Computed values

compound, space group, functional, bulk modulus K [GPa], observed
monoclinic Ni5Pd3, P2/m, MEAM (force field), 187, -
BaAuBi, P63/mmc, DFT (PBEsol), 45, -
GaNi2Al, Fm-3m, DFT (PBEsol), 176, -
α-calcium digermanide, -, r2SCAN meta-GGA, 56, -
rhombohedral diantimony trisulfide, R-3m, SevenNet-l3i5+D3(BJ) (machine-learned potential), 50, Sb2S3 (Pnma): bulk modulus 26.9 GPa
tetragonal Ca2CsI6Rb, P4/mmm, PET-OMat-S+D3(BJ) (machine-learned potential), 17, -
trigonal AlGa2In3Sb6, P3m1, PET-MAD-S 1.6 (machine-learned potential), 46, -
Li4Ru3NiO8, R-3m, PET-OMat-S (machine-learned potential), 109, -